Simulation summary

am-InGaZnO<sub>4</sub>, Zn atom (with a share of the trapped electrons; neighbours O at 1.99, 1.99 and 2.19 Å; nearest metal In at 2.55 Å; 1.61 Å from the defect) at an O vacancy holding one H (charge -1; as H on metal; the missing O was bonded to 3 In and 1 Zn; nearest metals Zn at 1.6 Å, In at 1.9 Å, In at 2.4 Å, In at 2.4 Å and Ga at 3.5 Å)
functional: r2SCAN meta-GGA
remark: such values missed their lab check; a learned potential made the glass; metals trap two of the electrons, and in HSE06 such forms are almost never as stable as charge +1
⁶⁷Zn quadrupole coupling C_Q (eQV_zz/h): 27.2 MHz
asymmetry parameter of the nuclear quadrupole interaction: 0.38